SrF2(111)/KHoS2(0001) junction | r2SCAN+rVV10 | interface separation energy: 0.264 J m⁻² | shortest film–substrate distance: 2.77 Å | interface dipole (ID): 0.968 eV
tetragonal Mo2B [I4/mcm] | DFT (r2SCAN) | adhesion energy per unit area on MgO(001) from r2SCAN DFT: 0.67 J m⁻² | interface energy with MgO(001) (r2SCAN): 3.62 J m⁻² | wetting ratio on MgO(001) (r2SCAN): 0.10